Simulation summary

cubic Cr2 Ta1 (space group No. 227) was studied in r²SCAN+rVV10, from the Fermi surface, where its mean plasma frequency equals 4.18 eV.